Calculated properties

Within LAK on r2SCAN geometries, an O atom (bonded to 2 In, 1 Ga and 1 Zn; 3.08 Å from the defect) at an O vacancy holding one H (charge -1; as H on metal; the missing O was bonded to 2 In and 1 Ga; nearest metals In at 1.9 Å, Ga at 1.9 Å, In at 2.4 Å, Zn at 2.6 Å and Zn at 3.3 Å) in amorphous phase of In-Ga-Zn-O with 2:1:3 cation stoichiometry (remark: such values missed their lab check; a learned potential made the glass; it may ionize in a larger cell; metals trap two of the electrons, and in HSE06 such forms are almost never as stable as charge +1) is found to have a ¹⁷O quadrupolar coupling constant C_Q of 3.49 MHz.

Within ωB97M-V/SMD//B3LYP-D4, the aqueous cleavage of the Si-N bond of Si(OSi(OH)3)(OH)2-NHSiH3 (a cluster model of nitride with silica on it) by OH⁻ with N(CH3)4⁺ (3 extra explicit H2O, [preassociated etchant] = 1 M, associative mechanism) (remark: this method missed its lab check) is found to have a ΔG$_{RC}$ relative to isolated reactants (T = 25 °C) of -36.1 kJ mol⁻¹, a ΔG at 25 °C from the separated reactants to the first transition state (Si–O bond formation with hydrogen transfer) of 12.3 kJ mol⁻¹, a ΔG(INT1, adduct) at 25 °C relative to separated reactants of -8.4 kJ mol⁻¹, a Gibbs free energy change from the isolated reactants to the second transition state (hydrogen transfer) at 25 °C of 17.3 kJ mol⁻¹, a ΔG of the second intermediate vs. separated reactants (adduct, 25 °C) of -6.0 kJ mol⁻¹ and a ΔG of the product complex vs. separated reactants (25 °C) of -59.8 kJ mol⁻¹.

gaseous SeH(OSiMe3)⁻ (doublet, anion of: hydrido(trimethylsiloxo)selenium) was studied in ωB97X-D3(BJ), where its zero-point energy equals 3.286 eV.

Within r2SCAN, an O atom (bonded to 2 Ga and 1 Zn; 3.84 Å from the defect) (the higher in shift of 2 such) at interstitial H (charge +1; as a hydroxyl; nearest metals Ga at 2.4 Å, Ga at 2.5 Å, Ga at 2.9 Å, Ga at 3.0 Å and Ga at 3.0 Å) in amorphous Ga-Zn oxide (Ga:Zn = 5:1) (remark: not checked against measurements; a learned potential made the glass; without the cell's charged background, about 0.2 eV higher per unit of positive charge; with the core hole its sign may differ) is found to have an initial-state O 1s core-level shift (CLS) from the mean O binding energy in the defect-free film of 0.01 eV and an O 1s binding energy shift in the initial-state approximation, relative to the same atom without the defect of 0.06 eV.

CH$_{3}$C(CH$_{3}$)N adsorbed on the Al/Cu-terminated (101) surface of θ-CuAl$_{2}$ was studied in r2SCAN+rVV10//rev-vdW-DF2 (remark: the same calculation in rev-vdW-DF2 missed its lab check), where its formation energy E$_{f}$ with respect to gaseous CH$_{4}$, NH$_{3}$ and H$_{2}$ equals 2.08 eV.

An In atom (with a share of the trapped electrons; neighbours O at 2.10, 2.18, 2.26, 2.26 and 2.33 Å; nearest metal In at 3.13 Å; 1.9 Å from the defect) at an O vacancy (charge 0; the missing O was bonded to 4 In; nearest metals In at 1.8 Å, In at 1.9 Å, In at 2.4 Å, In at 2.5 Å and Ga at 3.5 Å) in amorphous InGaO_x (In/Ga = 2/1) was studied in r2SCAN (remark: not checked against measurements; a learned potential made the glass; with the core hole its sign may differ), where its initial-state In 1s core-level shift (CLS) from the mean In binding energy in the defect-free film equals 0.03 eV and its In 1s binding energy shift in the initial-state approximation, relative to the same atom without the defect equals 0.38 eV.

Within r2SCAN, the metal atom (of those within 4 Å) whose 1s level changes most at interstitial H (charge +1) in amorphous phase of In-Ga-Zn-O with 3:1:2 cation stoichiometry (remark: such values missed their lab check, which had only other elements; a learned potential made the glass; some sites aren't minima in HSE06; some sites include a lasting rearrangement of the glass) is found to have a 11-site mean of the magnitude of C_Q = eQV_zz/h for In-115 where the atom in question is In of 234 MHz, a smallest ¹¹⁵In NMR quadrupolar coupling magnitude C_Q among 11 sites where the atom in question is indium of 120 MHz, a maximum magnitude of the ¹¹⁵In quadrupolar coupling constant C_Q over 11 In sites of 326 MHz, a standard deviation (1σ) of the magnitude of the ¹¹⁵In quadrupolar coupling constant C_Q over 11 In sites of 72 MHz and an average magnitude of C_Q = e²qQ/h for ¹¹⁵In over the 5 sites with In–O coordination number 5 of 251 MHz.

$\mathrm{Co_{Sn}}$ in cassiterite (SnO$_{2}$) (spin-polarized, total moment 1 μB at charge state 0 and 2 μB at charge state -1, not the lowest-energy structure but a metastable one at charge state -1) was studied in HISS (remark: a lower electronic state was found; this method missed its lab check), where its trap level E$_{t}$ − E$_{v}$ (0/-) equals 1.70 eV and its trap depth E$_{c}$ − E$_{t}$ (0/-) equals 2.35 eV.

the reaction Ni(CH2CHCH2)(Cp)* → Ni(CH2CCH2)(Cp)* + H* on Ni-terminated δ-Ni2Si(100) (axes b < a < c) precovered with 13.4 Si per nm² (lateral cell area: 1.05 nm²) was studied in r2SCAN+rVV10//rev-vdW-DF2 (remark: the same calculation in rev-vdW-DF2 missed its lab check on clean surfaces' barriers; the surface itself rearranges), where its transition-state energy relative to the adsorbed reactant equals 2.67 eV and its energy of the activated complex relative to the reactant in the gas phase equals 0.07 eV.

Within r2SCAN, an excess Y atom in non-crystalline HfO$_{2}$ (in charge state +3, mean value across supercells) (remark: a learned potential made the glass) is found to have a Bader charge of Y at the migration saddle point of 2.21 e, a transition-state total magnetic moment for migration of 0.0 Bohr magnetons, a d$_{NN}$(Y) at the migration transition state of 2.08 Å and an E$_{strain}$ of the glass (transition state of migration) of 7.64 eV.

the gas-phase ligand exchange Ni(EtCp)2 + AlCl3 → Ni(EtCp)Cl + Al(EtCp)Cl2 was studied in ωB97M-V//ωB97X-D3(BJ) (remark: not checked against measurements), where its enthalpy of the transition state at 298 K relative to the separated reactants for step 1 of 2 on the triplet pathway equals -39.2 kJ mol⁻¹.

Within r2SCAN+rVV10//rev-vdW-DF2, solid CuGa2(C5H10O2)2(tBu)4 (C5H10O2 has SMILES CC(C)(C[O-])C[O-]) (molecular crystal, P$\bar{1}$, Z = 3 (primitive cell), ordered model of the disordered structure) (remark: the same calculation in rev-vdW-DF2 missed its lab check on differences between like compounds) is found to have an electronic sublimation energy (no vibrational corrections) of 150.8 kJ mol⁻¹ and an enthalpy of sublimation at 298 K, estimated as the static sublimation energy minus 2RT of 145.8 kJ mol⁻¹.

the surface reaction Si$_{2}$H$_{6}$* + I* → SiH$_{3}$SiH$_{2}$* + HI* on an Mo/Si-terminated tetragonal MoSi$_{2}$(110) slab was studied in RPBE//rev-vdW-DF2 (remark: an adsorbate has partly split), where its activation energy relative to the separately adsorbed reactants equals 1.18 eV.

Within r2SCAN on HSE06 geometries, Zr on Si's site next to Zr on Si's site in α-quartz SiO2 in P3221 (charge +1, spin 1/2, about C1 symmetry, nucleus: Zr with 4 O at 1.91 to 2.10 Å, part of the defect, 2.1 Å from the atom with the most spin) (remark: the sign means little, as η is near 1) is found to have a quadrupole interaction constant eQV_zz/h for zirconium-91 of -25.1 MHz.

Within RPBE, diffusion of the pair of substitutional Cu and a vacancy on Ru sites in bulk CsCl-type RuAl (remark: not checked against measurements) is found to have an energy barrier for migration of 2.11 eV.

$\mathrm{Cl_{i}}$ in TaN in P$\bar{6}$m2 (Cl pushes one N aside and takes its lattice position, Cl$_{2}$ atmosphere at 1 bar, barring compound formation) was studied in r2SCAN (remark: not checked against measurements; the small cell strains the interstitial, raising its energy), where its log₁₀ c$_{eq}$ (dissolved Cl atoms per host atom, T = 100 °C) equals -128.8, its log₁₀ c$_{eq}$ (dissolved Cl atoms per host atom, T = 400 °C) equals -73.5 and its log₁₀ c$_{eq}$ (dissolved Cl atoms per host atom, T = 800 °C) equals -47.8.